First-principles data

r²SCAN+rVV10 gives Sc3HfBi4 in Cmmm an imaginary dielectric function ε_2 (interband only) at 0.5 eV of 9.4, an imaginary dielectric function ε_2 (interband only) at 0.75 eV of 12, an imaginary dielectric function ε_2 (interband only) at 1 eV of 11, an imaginary dielectric function ε_2 (interband only) at 1.25 eV of 13, an imaginary dielectric function ε_2 (interband only) at 1.5 eV of 14 and an imaginary dielectric function ε_2 (interband only) at 2 eV of 17. r²SCAN+rVV10 predicts that CuAuI2 in Pm has a conduction-band effective mass at 11° from [101] of 0.59 m0 and an electron effective mass perpendicular to that direction of 0.20 m0. r²SCAN gives Mg3Pd2Hg3 in P-62m a PDOS(E_F) of palladium 4d orbitals per eV per atom of Pd of 0.10 and a PDOS(E_F) of mercury 5d orbitals per eV per atom of Hg of 0.008. r²SCAN+U predicts that MgMn4O8 in P-1 has an effective mass of electrons of 1.80 m0. r²SCAN predicts that CsSrVO4 in P21/m has a ΔH_f of -2.82 eV atom⁻¹. r²SCAN+rVV10 predicts that C₃H₆O₂ in No. 14 has a ⟨q_Bader⟩(C) of 0.55 e, a ⟨q_Bader⟩(H) of 0.14 e and a ⟨q_Bader⟩(O) of -1.25 e. r²SCAN predicts that La₂Pd₄Sn₃Y in No. 115 has a volume of 23.6 A^3/atom. r²SCAN predicts that VZn₂ in No. 139 has a reflectance at a wavelength of 450 nm of 55 %, a reflectance at a wavelength of 550 nm of 56 %, a reflectance at a wavelength of 633 nm of 55 % and a reflectance at a wavelength of 650 nm of 56 %. r²SCAN shifted to the HSE06 gap gives K₂Ni₃Se₄ in No. 69 a n(0) of 2.59, a high-frequency dielectric constant of 6.73, an index of refraction n for 589 nm light of 3.11, a birefringence in the long-wavelength limit of 0.087, an optical anisotropy Δn (589 nm) of 0.220 and a direct absorption onset at α = 1 μm⁻¹ of 2.09 eV. r²SCAN gives NiPdY₂ in No. 11 a ΔH_f of -0.63 eV atom⁻¹. r²SCAN gives Ag₂Au₂La in No. 139 an unscreened Drude plasma energy of 4.85 eV, a minimum unscreened ħω_p over polarizations of 4.37 eV, a lowest plasmon energy of 8.10 eV, a plasmonic figure of merit −ε′/ε″ at 633 nm of 0.37, a solar absorptance at zero transmittance of 35 % and a luminous transmittance of a 10 nm thick film of 39 %. r²SCAN gives La5Rh3 in P-1 a ρλ figure of merit along the worst transport axis of 41.4 ×10⁻¹⁶ Ω m². r²SCAN shifted to the HSE06 gap predicts that ordered K₁.₅Na₀.₅RuO₄ in No. 15 has a computed onset energy in excess of the band gap E_g of 0.09 eV, a direct absorption onset at α = 10 μm⁻¹ of 2.81 eV, a direct-transition absorption coefficient α(589 nm) of 0.00 per μm and an ideal solar cell efficiency for a 0.5 μm thick absorber with direct absorption only of 7.5 %. r²SCAN+rVV10 gives In₂PmTbTe₄ in No. 10 a mean energy of the filled tellurium 5s states measured from the Fermi level of -11.89 eV, a number of electrons in occupied 5p states per Te atom of 4.5 and a mean energy of the filled tellurium 5p states measured from the Fermi level of -3.44 eV. r²SCAN+rVV10 predicts that Zr3SbSe8 in R-3m has a ρλ figure of merit along the worst transport axis of 934 ×10⁻¹⁶ Ω m². r²SCAN predicts that NbVP in Pnma (remark: metallic, and in good metals electrons carry most of the heat) has a Wiedemann–Franz estimate of κ_e at T = 300 K of 20 W m-1 K-1, a bulk modulus divided by modulus of rigidity of 1.89, a compressional wave velocity of 7.46 km s⁻¹, a shear sound velocity of 4.15 km s⁻¹, a mean sound speed of 4.62 km s⁻¹, a Debye temp. of 572 K and a κ_min of 1.5 W m-1 K-1.